La2FeAlO6 (space group P4/mmm) by MACE-MPA-0 (machine-learned potential) -> volume per atom 11.7 A^3/atom
GaAlP₂ (space group P3m1) by GGA-PBE -> G_VRH 47.97 GPa, E_Hill 119.9 GPa, c11 150.4 GPa, c12 51.53 GPa, c13 35.52 GPa
GaYN₂ (space group P4̄m2) by GGA-PBE -> harmonic average of the effective mass of holes over crystal directions 1.463 m_0, G_VRH 35.26 GPa, E_Hill 96.70 GPa, c11 208.8 GPa, c12 59.94 GPa
Ti₂TaW₃ (space group P3m1) by PET-OMat-S (machine-learned potential) -> volume per atom 16.5 A^3/atom
TiTa (space group Cmmm), +1.2% uniaxial strain along [100] by GGA-PBE -> cell length a 3.316 Å, b 4.619 Å, cell length c 4.623 Å, crystallographic density Dx 10.73 g/cm³, mean nearest-neighbour (NN) spacing 2.843 Å, minimum distance from Ta to its nearest neighbors 2.843 Å
In3GaSe3S (space group P3m1), -0.75% biaxial strain in the (0001) plane by PBE+D3(BJ) -> cell length a 3.896 Å, cell length c 16.52 Å, crystallographic density Dx 5.222 g/cm³, mean nearest-neighbour (NN) spacing 2.579 Å, minimum distance from S to its nearest neighbors 2.538 Å, longest S bond length in the first coordination shell 2.538 Å
RhCo₇ (space group C2/m), +2% uniaxial strain along [001] by GGA-PBEsol -> volume per atom 11.0 A^3/atom
Li₂NiTiS₄ (space group P2/m), -1% uniaxial strain along [001] by GGA-PBEsol -> net spin moment 0.06 μ_B/atom